Within DFT (PBEsol), the (010) facet of Ba2Au6AgZn in C2/m (13.8 Å film) is found to have a density of states within about 0.2 eV of the Fermi energy of 0.332 states/eV per atom.
Within DFT (PBEsol), the Bi_{Ag} defect in Pd2AgCuIn in R3m (1 in 7) is found to have a density of states within about 0.4 eV of the Fermi energy of 0.502 states/eV per atom.
Within hybrid DFT (HSE06), the Sn_{Nb} defect in Nb3Te4 in P63/m (1 in 12) is found to have a density of states within about 0.4 eV of the Fermi energy of 0.301 states/eV per atom.
Within DFT (r2SCAN), RbClF in I4/mmm is found to have an E_form of -2.01 eV atom⁻¹.